Simulation summary

When TlGaTe2 (R-3m) is calculated with DFT (PBEsol), the bulk resistivity × MFP, c direction is 19.52 10⁻¹⁶ Ω m².

When RuPtNiAl3 (P4mm) is calculated with DFT (PBE), the bulk resistivity × MFP, c direction is 31.59 10⁻¹⁶ Ω m².